| Crystal | Space group | System | Functional | Result |
|---|---|---|---|---|
| Bi2O2(SO4) | C2/c | Mg on Bi's site, in the growth that favours it most | r2SCAN with HSE06 band edges | charge-state +3 formation energy (E_F at the VB maximum) 1.60 eV; charge-state +2 formation energy (E_F at the VB maximum) 0.63 eV; charge-state -1 formation energy (E_F at the VB maximum) 2.64 eV |
| Cl6 Cs2 Er1 Na1 | Fm-3m | interstitial Cl, in the growth environment that most promotes this defect | r2SCAN+rVV10 with HSE06 band edges | charge-state +1 formation energy (E_F at the VB maximum) 0.73 eV; charge-state 0 formation energy (E_F at the VB maximum) 2.18 eV; charge-state -1 formation energy (E_F at the VB maximum) 4.25 eV |